DFT results

[ωB97X-D3(BJ)] gas-phase ligand exchange Ir(hfac)(CO)2 + SiH3N(CH3)2 → Ir(N(CH3)2)(CO)2 + SiH3OC(CF3)(CHC(CF3)(O)), hfac: hexafluoroacetylacetonate: Ir-N distance (new bond, first product) = 1.91 Å, BO_Mayer(Ir–N) of the new bond in product 1 = 1.10, Ir Hirshfeld charge (first product) = 0.06 e, Si–O internuclear separation for the new bond in the second-listed product = 1.69 Å, MBO of the newly formed Si–O bond in product 2 = 0.99, Hirshfeld partial charge q(Si) in the second product = 0.40 e